Calculated properties

| Formula | Space group | Functional | Remark | D(E) averaged from about 0.2 eV below to about 0.2 eV above EF [states/eV per atom] |
|---|---|---|---|---|
| ZrCl3 | P63/mcm | r2SCAN | doubtful | 0.279 |